Simulation summary

compound; space group; case; theory; remark; substitution energy [eV]
Ga2AlPAs2; C2, monoclinic; Pb dopant on a Ga site (next to 3 As and 1 P), 1 in 12; DFT (r2SCAN); -; 2.1
Zr3Al2; P42/mnm, tetragonal; Hf dopant on a Zr site (site 2 of 3), 1 in 24; r2SCAN+SOC; -; 0.2
Ca3Cu2Zn2P4; P-3m1, trigonal; Si dopant on a P site (3-fold site), 1 in 12; DFT (PBEsol); -; 1.4
ε-iron monosilicide; -; Cu dopant on a Fe site, 1 in 16; hybrid DFT (HSE06); doubtful: it includes the strain energy of another functional's geometry; 1.1
LaIrCoSi2; I-4m2, tetragonal; Zn dopant on a Co site, 1 in 5; DFT (PBEsol); -; 1.1
Mg3Cu8In; Cm, monoclinic; Li dopant on a Cu site (site 1 of 4), 1 in 24; hybrid DFT (HSE06); doubtful: it includes the strain energy of another functional's geometry; -0.1
Ti2HgCl4; P-1, triclinic; Br dopant on a Cl site (site 2 of 2), 1 in 16; N12; doubtful: it includes the strain energy of another functional's geometry; 0.5
In8Te3Se4S; P3m1, trigonal; Bi dopant on a Se site (site 3 of 4), 1 in 12; SCAN+rVV10; doubtful: it includes the strain energy of another functional's geometry; 1.9
LaCuO3; R-3c, rhombohedral; P dopant on a Cu site, 1 in 8; DFT (PBEsol); doubtful; -5.9
yttrium hexaboride (YB6); Pm-3m, cubic; Te dopant on a B site, 1 in 24; DFT (PBEsol); -; 6.4
SrScPt2In; I-4m2, tetragonal; Nb dopant on a Sc site, 1 in 5; PET-OMat-S (machine-learned potential); -; 1.8
LaTaN2O; Pmc21, orthorhombic; Lu dopant on a La site (8-fold site), 1 in 8; optB86b-vdW; doubtful: it includes the strain energy of another functional's geometry; 0.5
RbZnInAs2; C2/m; Ga substituting for Zn, 1 in 6; N12; doubtful: it includes the strain energy of another functional's geometry; 0.1
In2GaP2Sb; Cm, monoclinic; Zn dopant on an In site (next to 3 P and 1 Sb), 1 in 12; PET-MAD-S 1.6 (machine-learned potential); -; 0.1
zinc silicate-V; Imma, orthorhombic; Ga dopant on a Si site, 1 in 4; SevenNet-0 (machine-learned potential); -; 3.6
Pt2Ge; P31m, trigonal; Cd dopant on a Pt site (10-fold site), 1 in 18; PET-OMat-S (machine-learned potential); -; 1.1
Ba2IrCu; R3m, rhombohedral; Au dopant on a Cu site, 1 in 7; DFT (PBEsol); -; -0.6
WMoRhAl5; P4/mmm; Zn substituting for Al (next to 6 Al, 2 Mo, 2 Rh and 2 W), 1 in 20; DFT (PBEsol); -; 0.6
Ca2CuGa3Al4; C222; Hg substituting for Ga (5-fold site), 1 in 9; DFT (LDA); doubtful: it includes the strain energy of another functional's geometry; -0.1
ordered Mg0.75Hg0.25Se; Pmn21, orthorhombic; Au dopant on a Hg site, 1 in 4; hybrid DFT (HSE06); -; 1.8
Ag3CuAl2; P3m1; Ga substituting for Al (site 2 of 2), 1 in 8; DFT (PBEsol); -; 0.1
ordered MoS1.5Te0.5; Pmm2, orthorhombic; In dopant on a Mo site (site 4 of 4), 1 in 8; r2SCAN+rVV10; -; 4.4
tantalum (Ta); Im-3m, cubic; substitutional Hf atom, 1 in 32; r2SCAN+rVV10; doubtful: it includes the strain energy of another functional's geometry; 0.4
Sr4N2BrI; R-3m, rhombohedral; P dopant on a N site, 1 in 8; MACE-MPA-0 (machine-learned potential); -; -0.4
HfRh4Zn2Al; P4/mmm, tetragonal; Ag dopant on a Rh site, 1 in 16; hybrid DFT (HSE06); -; 2.1
TiCoSi; P31m, trigonal; Rh dopant on a Ti site, 1 in 9; SCAN+rVV10; doubtful: it includes the strain energy of another functional's geometry; 0.4
HfPt2NiSi4; Pm; Pd substituting for Pt (9-fold site), 1 in 8; hybrid DFT (HSE06); -; 0.3
CaCu2As2; P-3m1, trigonal; Si dopant on an As site, 1 in 18; vdW-DF2; doubtful: it includes the strain energy of another functional's geometry; 0.8
Pt5Cu4; P1; Zn substituting for Cu (site 1 of 4), 1 in 16; hybrid DFT (HSE06); doubtful: it includes the strain energy of another functional's geometry; -0.9
magnesium oxide (MgO); Ibam, orthorhombic; S dopant on an O site (site 1 of 3), 1 in 24; DFT (PBEsol); doubtful: the cell isn't fully relaxed; 4.4
Y3Ag3SnSe8; R-3m, rhombohedral; Pt dopant on an Ag site, 1 in 6; PET-OMAD-S+D3(BJ) (machine-learned potential); -; 0.9
La2AsSe; Pmmn; Sb substituting for As, 1 in 8; SevenNet-0 (machine-learned potential); -; 0.9